First-principles data

* PdPtSb2 (space group P-3m1), Si substituting for Sb, 1 in 18: PBEsol mean density of states in a window of roughly ±0.4 eV centred on E$_F$ 0.463 states/eV per atom
* Sr$_2$Zn$_3$Al$_4$Si (space group #115), neutral native Zn interstitial (Zn$_{i}$), 30-atom simulation cell: r2SCAN mean density of states in a window of roughly ±0.4 eV centred on E$_F$ 0.287 states/eV per atom
* Sr3Ni4Cu4 (space group I-42m): PBEsol (remark: doubtful: the average over energy may be far from the value at the Fermi level itself, and can even change the other way) mean density of states in a window of roughly ±0.4 eV centred on E$_F$ 0.783 states/eV per atom
* FeCo$_3$Ga$_4$ (space group #123): r2SCAN+rVV10 mean density of states in a window of roughly ±0.4 eV centred on E$_F$ 0.515 states/eV per atom, spin polarisation near the Fermi level -3.04 %, maximum local spin moment 2.675 μ_B